Simulation summary

At the AM05 level, intermetallic V3Cr3W2 [R-3m, no. 166] (remark: doubtful: it includes the strain energy of another functional's geometry) shows an energy of mixing from V3W5 and V3Cr5 in the Im-3m structure of 48.40 meV/atom.